DFT results

| formula | symmetry | theory | linear specific heat coefficient [mJ/(mol K²)] |
|---|---|---|---|
| CHf2N | #166 | PBEsol with the coupling to phonons | 3.07 |
| CsCl-type LaTl | Pm-3m | PBEsol with the coupling to phonons | 6.47 |
| Cd2Rh | #123 | PBEsol with the coupling to phonons | 2.62 |
| HfOs | #221 | PBEsol with the coupling to phonons | 0.79 |
| Mg2Ir3Ge | P-3m1 | PBEsol with the coupling to phonons | 3.16 |
| Lu2NiPd | #123 | PBEsol with the coupling to phonons | 7.08 |
| Hg3Sr | #194 | PBEsol with the coupling to phonons | 9.91 |
| antiperovskite AlNSc3 | - | PBEsol with the coupling to phonons | 6.35 |